Formula & System & Method & Remark & Result \\
\hline
ring opening of adsorbed cyclo[SiSiSi] to adsorbed SiSiSi on Mo(321) & - & rev-vdW-DF2 & this method missed its lab check; an adsorbate's atoms are at most weakly bonded to each other; the saddle has no imaginary mode on a rigid slab & activation barrier from the adsorbed reactant 0.08 eV \\
H$_{2}$O* → OH* + H* on Ru(0001) precovered with 7.9 O/nm² & surface cell area 1.02 nm² & r2SCAN+rVV10//rev-vdW-DF2 & the same calculation in rev-vdW-DF2 missed its lab check on clean surfaces' barriers & activation barrier from the adsorbed reactant 1.25 eV; reverse activation barrier from the separately adsorbed products 0.74 eV; energy of the transition state relative to the gas-phase reactant 0.30 eV; energy of the transition state less that on the clean surface, both relative to the gas 0.18 eV \\